Simulation summary

rMS-RPBEl gives In5PSb4 [No. 160] a density of states within about 0.2 eV of the Fermi energy of 0.044 states/eV per atom.
optB88-vdW gives TaSi [No. 63] a density of states within about 0.2 eV of the Fermi energy of 0.538 states/eV per atom.
GGA-PBEsol predicts that InGaS2 [No. 140] has a density of states within about 0.2 eV of the Fermi energy of 0.073 states/eV per atom, a G_Hill of 25.34 GPa, an isotropic Young's modulus in the Voigt–Reuss–Hill (VRH) scheme of 62.41 GPa, an elastic stiffness c11 of 72.41 GPa, an elastic stiffness c12 of 23.96 GPa and an elastic stiffness c13 of 12.05 GPa.
DFT-LDA gives AgCuZnGeTe4 [No. 82] (+1.5% (001) biaxial strain) a density of states within about 0.2 eV of the Fermi energy of 0.125 states/eV per atom.
HSEsol predicts that Mg3Ca [No. 221] has a density of states within about 0.2 eV of the Fermi energy of 0.514 states/eV per atom and a ⟨vF⟩ of 8.308 10⁵ m/s.
HSE predicts that La3In2Ge [No. 164] has a density of states within about 0.2 eV of the Fermi energy of 0.376 states/eV per atom.
optPBE-vdW predicts that InGaNSb [No. 31] has a density of states within about 0.2 eV of the Fermi energy of 0.182 states/eV per atom.
DFT-LDA gives LaTi2CoPd [No. 107] a density of states within about 0.2 eV of the Fermi energy of 0.766 states/eV per atom.